When the reaction [C2H3O2]* + Hf(NMe2)4 → NMe2* + [C2H3O2]Hf(NMe2)3* (Hf(NMe2)4 = tetrakis(dimethylamido)hafnium) at a full inhibitor layer of acetic acid (bound by AcOH + OH* → C2H3O2* + H2O; 4.1 per nm²) on model native oxide of Mo: a-MoO3, 4.1 OH nm⁻² (1.46 nm² slab cell, gas phase at 10 Pa) is calculated with transition-state theory on r2SCAN+rVV10 (remark: not checked against measurements; a lower path may exist; from a constrained structure, not a true saddle; one patch of a glass that a learned potential made; the reference layer relaxed to a lower form; with estimated vibrations), the lg(k_rev/s⁻¹), T = 250 °C is 11.9.
When the reaction [C2H5O]* + Hf(NMe2)4 → NMe2* + [C2H5O]Hf(NMe2)3 (Hf(NMe2)4 = tetrakis(dimethylamido)hafnium) at a full inhibitor layer of ethanol (bound by EtOH + OH* → C2H5O* + H2O; 4.7 per nm²) on amorphous Ta2O5 with 4.7 OH/nm² (1.27 nm² slab cell, gas phase at 10 Pa) is calculated with transition-state theory on r2SCAN+rVV10 (remark: not checked against measurements; from a constrained structure, not a true saddle; in the adsorbed product the ligand only bridges to the surface; one patch of a glass that a learned potential made; the products lie above the transition state; the slab has a lower form; with estimated vibrations), the lg(k_rev/s⁻¹), T = 250 °C is 3.6.